Computed values

1. a free-standing (101) film of 12 cation layers cut from non-polar orthorhombic (Pbcn) ZrO2, indexed on a 5.0 × 5.6 × 5.2 Å cell, bare: one-shot HSE06 on r2SCAN+rVV10 orbitals and geometries (remark: not checked against measurements) E(parent bulk) − E(monoclinic P21/c bulk) 108.6 meV per cation
2. free-standing (101) slab of tetragonal (P42/nmc) Hf0.5Zr0.5O2 with 5 cation layers, indexed on a 3.6 × 3.6 × 5.2 Å cell, Hf and Zr in alternate planes, with 2 H2O taken up on each face per 45 Å² cell: PBEsol on r2SCAN+rVV10 geometries (remark: not checked against measurements) E(parent bulk) − E(monoclinic P21/c bulk) 106.6 meV per cation
3. free-standing (001) slab of tetragonal (P42/nmc) HfO2 with 6 cation layers, indexed on a 3.6 × 3.6 × 5.2 Å cell, with 1 × (3 O replaced by 2 N) on each face per 25 Å² cell: HSE06 on r2SCAN+rVV10 geometries (remark: not checked against measurements) E(parent bulk) − E(monoclinic P21/c bulk) 154.7 meV per cation